When ilmenite iron titanium trioxide (R-3, rhombohedral) is calculated with r²SCAN, the shear modulus is 71 GPa and the Young's modulus is 190 GPa. When Na2BaGeTe4 (I-42m) is calculated with HSE (remark: without LO-TO splitting), the highest zone-center phonon frequency is 225 cm-1. We ran r²SCAN on RhAuSn2 intermetallic (P-3m1, trigonal) and found that its volume is 21 Å³/atom. We ran r²SCAN on YAu2Zn9 intermetallic (I41/amd, tetragonal) and found that its bulk modulus is 107 GPa.